First-principles data

FeMn2 [No. 164] was studied in GGA-PBE (remark: doubtful), where its elastic constant C13 equals 152.8 GPa, its elastic constant C33 equals 543.0 GPa, its elastic constant C44 equals 122.1 GPa, its Poisson's ratio (Hill average) equals 0.290, its longitudinal speed of sound in a polycrystal equals 7.334 km/s and its transverse speed of sound in a polycrystal equals 3.987 km/s.
Within LDA, yttrium monotelluride [No. 187] is found to have an elastic constant C13 of 51.20 GPa, an elastic constant C33 of 154.0 GPa and an elastic constant C44 of 65.48 GPa.
CSi3 [P3m1] was studied in GGA-PBEsol, where its elastic constant C13 equals 92.02 GPa, its elastic constant C33 equals 309.3 GPa and its elastic constant C44 equals 63.83 GPa.
β-tin nitride was studied in LDA, where its elastic constant C13 equals 71.59 GPa, its elastic constant C33 equals 293.9 GPa and its elastic constant C44 equals 41.37 GPa.
Sr2ZrRuO6 [No. 123] was studied in GGA-PBE, where its elastic constant C13 equals 84.99 GPa, its elastic constant C33 equals 314.8 GPa and its elastic constant C44 equals 67.08 GPa.
Janus SnSSe [P3m1] was studied in PBE+D3(BJ), where its elastic constant C13 equals 15.89 GPa, its elastic constant C33 equals 31.69 GPa, its elastic constant C44 equals 11.26 GPa and its Poisson's ratio (Hill average) equals 0.247.
GaBPSb [No. 160] was studied in GGA-PBE, where its elastic constant C13 equals 28.69 GPa, its elastic constant C33 equals 196.0 GPa, its elastic constant C44 equals 50.58 GPa, its Poisson's ratio (Hill average) equals 0.200, its Vickers hardness (empirical estimate) equals 9.321 GPa and its longitudinal speed of sound in a polycrystal equals 5.786 km/s.
In2GaAl2P5 [No. 160] was studied in GGA-PBEsol, where its elastic constant C13 equals 42.31 GPa, its elastic constant C33 equals 149.9 GPa, its elastic constant C44 equals 34.89 GPa, its Poisson's ratio (Hill average) equals 0.279, its Vickers hardness (empirical estimate) equals 6.032 GPa and its longitudinal speed of sound in a polycrystal equals 5.866 km/s.